Calculated properties

Compound, Symmetry, Functional, Result
BaYAuSe3, Cmcm, r2SCAN+rVV10 shifted to the HSE06 gap, refractive index at 589 nm (along a) 3.03; refractive index at 589 nm (along b) 2.90; refractive index at 589 nm (along c) 3.01
C13H7ClN2O2, P-1, r2SCAN+rVV10 shifted to the HSE06 gap, refractive index at 589 nm (at 11° from a) 1.59; refractive index at 589 nm (at 47° from b) 1.99; refractive index at 589 nm (at 34° from c) 2.19
BaSrMnO4, I4mm, r2SCAN+U shifted to the HSE06 gap, refractive index at 589 nm (across c) 2.63; refractive index at 589 nm (along c) 2.38
ordered Na0.75Li0.25TlBr2, R-3m, r2SCAN+rVV10 shifted to the HSE06 gap, refractive index at 589 nm (across c) 2.05; refractive index at 589 nm (along c) 2.15